Al impurity at the bcc Mo Σ9 (114)[1-10] symmetric tilt GB, 1.19 solute atoms/nm² | PBEsol (remark: the same calculation in r2SCAN missed its lab check) | most negative segregation energy among the sites, from the most stable site in bulk Mo (negative = attractive): -0.37 eV